Simulation summary

PBEsol, quasi-harmonic to first order gives tetraberyllium boride (P4/nmm) a mean linear thermal expansion from 300 to 1000 K by PBEsol of 13.6 10⁻⁶/K, a mean linear thermal expansion at 300 K by PBEsol of 9.8 10⁻⁶/K and a mean Grüneisen parameter at 300 K by PBEsol of 1.21.
PBEsol, quasi-harmonic to first order predicts that α-Ti2Be17 has a mean linear thermal expansion from 300 to 1000 K by PBEsol of 13.3 10⁻⁶/K, a mean linear thermal expansion at 300 K by PBEsol of 9.9 10⁻⁶/K, a mean Grüneisen parameter at 300 K by PBEsol of 1.20 and a thermal pressure coefficient at 300 K by PBEsol of 3.68 MPa/K.
PBEsol, quasi-harmonic to first order gives Rh2Te3 (R-3c) a mean linear thermal expansion from 300 to 1000 K by PBEsol of 7.4 10⁻⁶/K, a mean linear thermal expansion at 300 K by PBEsol of 7.0 10⁻⁶/K and a mean Grüneisen parameter at 300 K by PBEsol of 1.28.
PBEsol, quasi-harmonic to first order predicts that PmTiSbO6 (P312) has a mean linear thermal expansion from 300 to 1000 K by PBEsol of 5.3 10⁻⁶/K, a mean linear thermal expansion at 300 K by PBEsol of 4.1 10⁻⁶/K, a mean Grüneisen parameter at 300 K by PBEsol of 0.71, a thermal pressure coefficient at 300 K by PBEsol of 1.73 MPa/K, a thermal expansion along a at 300 K by PBEsol of 3.7 10⁻⁶/K and a thermal expansion along b at 300 K by PBEsol of 3.7 10⁻⁶/K.
PBEsol, quasi-harmonic to first order gives Mg3Ru2 (P4132) a mean linear thermal expansion from 300 to 1000 K by PBEsol of 11.7 10⁻⁶/K, a mean linear thermal expansion at 300 K by PBEsol of 10.8 10⁻⁶/K, a mean Grüneisen parameter at 300 K by PBEsol of 1.58 and a thermal pressure coefficient at 300 K by PBEsol of 3.69 MPa/K.
PBEsol, quasi-harmonic to first order predicts that La5Ru3Al2 (I213) has a mean linear thermal expansion from 300 to 1000 K by PBEsol of 10.5 10⁻⁶/K, a mean linear thermal expansion at 300 K by PBEsol of 10.2 10⁻⁶/K, a mean Grüneisen parameter at 300 K by PBEsol of 1.36 and a thermal pressure coefficient at 300 K by PBEsol of 2.33 MPa/K.
PBEsol, quasi-harmonic to first order gives TaPdPt2 (Pmmn) a mean linear thermal expansion from 300 to 1000 K by PBEsol of 8.0 10⁻⁶/K, a mean linear thermal expansion at 300 K by PBEsol of 7.7 10⁻⁶/K, a mean Grüneisen parameter at 300 K by PBEsol of 2.38 and a thermal pressure coefficient at 300 K by PBEsol of 6.30 MPa/K.
PBEsol, quasi-harmonic to first order predicts that Nd3Bi7 (Cmmm) has a mean linear thermal expansion from 300 to 1000 K by PBEsol of 16.9 10⁻⁶/K, a mean linear thermal expansion at 300 K by PBEsol of 16.7 10⁻⁶/K and a mean Grüneisen parameter at 300 K by PBEsol of 2.07.
PBEsol, quasi-harmonic to first order predicts that La3Se4 (I-43d) has a mean linear thermal expansion from 300 to 1000 K by PBEsol of 15.3 10⁻⁶/K, a mean linear thermal expansion at 300 K by PBEsol of 14.8 10⁻⁶/K, a mean Grüneisen parameter at 300 K by PBEsol of 1.99 and a thermal pressure coefficient at 300 K by PBEsol of 3.18 MPa/K.
In experiments on RhSb3 (Im-3), the linear thermal expansion coefficient is 12.7 10⁻⁶/K (skutterudite). PBEsol, quasi-harmonic to first order predicts that skutterudite rhodium triantimonide has a mean linear thermal expansion from 300 to 1000 K by PBEsol of 7.3 10⁻⁶/K, a mean linear thermal expansion at 300 K by PBEsol of 6.9 10⁻⁶/K, a mean Grüneisen parameter at 300 K by PBEsol of 1.30 and a thermal pressure coefficient at 300 K by PBEsol of 2.07 MPa/K.
PBEsol, quasi-harmonic to first order predicts that YbPdSn (Pnma) has a mean linear thermal expansion from 300 to 1000 K by PBEsol of 13.3 10⁻⁶/K, a mean linear thermal expansion at 300 K by PBEsol of 12.8 10⁻⁶/K, a mean Grüneisen parameter at 300 K by PBEsol of 1.64 and a thermal pressure coefficient at 300 K by PBEsol of 3.20 MPa/K.
PBEsol, quasi-harmonic to first order gives LaNiPH2 (P63/mmc) a mean linear thermal expansion from 300 to 1000 K by PBEsol of 13.6 10⁻⁶/K, a mean linear thermal expansion at 300 K by PBEsol of 11.4 10⁻⁶/K, a mean Grüneisen parameter at 300 K by PBEsol of 1.66 and a thermal pressure coefficient at 300 K by PBEsol of 3.60 MPa/K.